We ran DFT-LDA on GeSi₇ in R3m ((0001) in-plane biaxial strain of -1%) and found that its hole mass (harmonic mean over directions) is 0.205 m_e, its energy relative to the unstrained cell is 2.611 meV/atom and its mean in-plane stress, positive in tension is -2.164 GPa.
When GeTiO3 in Pm-3m is calculated with r2SCAN meta-GGA (remark: doubtful), the hole mass (harmonic mean over directions) is 1.436 m_e.
We ran DFT (PBE) on TiSi3O8 in C2 (remark: doubtful) and found that its hole mass (harmonic mean over directions) is 4.149 m_e.
We ran DFT (PBEsol) on AgRb₂S₄Ta in Fddd (fixed Cs₂AgTaS₄ cell) and found that its hole mass (harmonic mean over directions) is 1.572 m_e.
When Ga3AlO6 in R3 is calculated with DFT (PBE) (remark: doubtful), the hole mass (harmonic mean over directions) is 1.504 m_e.
We ran DFT (PBE) on Ga₂GeO₇Si in Cm (remark: doubtful) and found that its hole mass (harmonic mean over directions) is 2.257 m_e.
When unstrained ZnO (wurtzite, P63mc) is measured, the hole mass is 0.59 m_e (single value). When body-centered tetragonal zinc(II) oxide ((001) in-plane biaxial strain of +3%) is calculated with r2SCAN meta-GGA, the hole mass (harmonic mean over directions) is 0.524 m_e, the energy relative to the unstrained cell is 9.951 meV/atom and the mean in-plane stress, positive in tension is 4.461 GPa.
We ran LAK on Ge₂N₄Sn in Pm (remark: doubtful) and found that its hole mass (harmonic mean over directions) is 2.001 m_e.
We ran r2SCAN+rVV10 on BIn₅N₆ in R3 and found that its hole mass (harmonic mean over directions) is 0.742 m_e.
When Ba2BiTaO6 in R-3 (+0.8% biaxial strain in the (0001) plane) is calculated with DFT (PBEsol) (remark: doubtful), the hole mass (harmonic mean over directions) is 0.419 m_e.
As measured, MgO (Fm-3m) has a shear modulus of 128 GPa (recommended reference value G0, fully dense). As measured, MgO (rock-salt, Fm-3m) has a Young's modulus of 300 GPa. We ran DFT (PBEsol) on wurtzite MgO in P63mc and found that its hole mass (harmonic mean over directions) is 0.969 m_e, its shear modulus (Hill average) is 41.07 GPa, its Young's modulus (Hill average) is 110.0 GPa, its elastic constant C11 is 195.3 GPa and its elastic constant C12 is 104.2 GPa.
We ran DFT (PBEsol) on Mg₃Se₄Zn in R3̄m and found that its hole mass (harmonic mean over directions) is 0.552 m_e, its shear modulus (Hill average) is 41.07 GPa, its Young's modulus (Hill average) is 102.8 GPa, its elastic constant C11 is 124.2 GPa and its elastic constant C12 is 43.50 GPa.
When m-lithium metazirconate ((001) in-plane biaxial strain of -1.5%) is calculated with DFT (PBE) (remark: doubtful), the hole mass (harmonic mean over directions) is 1.474 m_e.
We ran DFT (PBE) on InLiMg₆O₈ in P4/mmm ((110) in-plane biaxial strain of -0.75%) (remark: doubtful) and found that its hole mass (harmonic mean over directions) is 1.473 m_e.
We ran r2SCAN meta-GGA on CdMgO₄Sn₂ in P4mm (remark: doubtful) and found that its hole mass (harmonic mean over directions) is 1.873 m_e.
When KLaO₆Zr₂ in I4̄2m ((100) in-plane biaxial strain of +3%) is calculated with DFT (PBEsol), the hole mass (harmonic mean over directions) is 1.329 m_e, the energy relative to the unstrained cell is 20.76 meV/atom and the mean in-plane stress, positive in tension is 7.865 GPa.
Experiment gives unstrained Se (trigonal, P3121) a hole mass of 1.4 m_e (density-of-states). When t-selenium (-2.25% [112̄0] uniaxial strain, lateral dimensions fixed) is calculated with r2SCAN+D3(BJ) (remark: doubtful), the hole mass (harmonic mean over directions) is 0.359 m_e.
We ran PBE+U on β-zinc pyrovanadate (under biaxial strain of +3% in the (010) plane, other dimensions fixed) (remark: doubtful) and found that its hole mass (harmonic mean over directions) is 1.529 m_e.
When InNbO4 in Cmmm is calculated with DFT (PBE), the hole mass (harmonic mean over directions) is 1.975 m_e.
We ran DFT-LDA on O₄SiSn in C2/m ((100) in-plane biaxial strain of -2%) (remark: doubtful) and found that its hole mass (harmonic mean over directions) is 2.578 m_e.
Experiment gives TiO2 (anatase, I41/amd) a hole mass of 0.8 m_e (298 K). When titania in P3₂21 is calculated with LDA+U (remark: doubtful), the hole mass (harmonic mean over directions) is 1.688 m_e.
When BiLiO₆Sn₂ in R3 (at p = 8 GPa) is calculated with DFT (PBE), the hole mass (harmonic mean over directions) is 1.518 m_e.
When Al₄As₃Sb in P4̄3m is calculated with TPSS, the hole mass (harmonic mean over directions) is 0.218 m_e, the shear modulus (Hill average) is 37.42 GPa, the Young's modulus (Hill average) is 94.12 GPa, the elastic constant C11 is 98.85 GPa and the elastic constant C12 is 47.62 GPa.
We ran WC on Al₂LaO₆Sc in P3m1 (remark: doubtful) and found that its hole mass (harmonic mean over directions) is 1.348 m_e.